First-principles data

With PBEsol, we obtain for YScGaAlN₄ (space group P2/m) an atomic volume of 11.4 Å³/atom.
Calculations on CaCdC₂O₆ (space group P2₁/c) with PBE yield an atomic volume of 12.7 Å³/atom.
With PBEsol, we obtain for SrPdPtAs2 (space group P4/nmm) an atomic volume of 19.5 Å³/atom.
With PBE, we obtain for In₂GaSbAs₂ (space group P3m1) an atomic volume of 29.6 Å³/atom.